According to HSE06, HgIn4As4S (R3m) has a volume of 28.1 Å³/atom.
At the AM05 level, MoV2C2 (R-3m) shows a density of states within about 0.2 eV of the Fermi level of 0.753 states/eV per atom.
At the WC level, Be2SnGeP2As2 (C2) (remark: doubtful: it includes the strain energy of another functional's geometry) shows an energy of mixing from BeSnPAs and BeGePAs in the I212121 structure of 10.09 meV/atom.
At the r2SCAN level, CuRbCs4O2Te (P4/mmm, tetragonal) (+2.25% shear strain between [110] and [001]) (remark: without LO-TO splitting) shows a highest zone-center phonon of 609 cm-1.
According to PET-OMat-S (machine-learned potential), In5N4P (R3m, rhombohedral) (-2.25% uniaxial strain along [0001]) has an energy relative to the unstrained cell of 4.702 meV/atom and a uniaxial stress, positive in tension of -3.668 GPa.
According to PET-OMat-S (machine-learned potential), Ga3NPAs (P3m1, trigonal) has a formation energy of -0.17 eV/atom.
According to PBEsol, Al2GaInP3As (Cm, monoclinic) has a lowest optical phonon at the zone centre (negative if imaginary) of 88.87 cm⁻¹, a mean electronic relative permittivity of 9.985 and a long-wavelength refractive index (mean over directions) of 3.160.
At the PBEsol level, Ti2HfB6 (P6/mmm, hexagonal) shows a density of states within about 0.2 eV of the Fermi level of 0.134 states/eV per atom.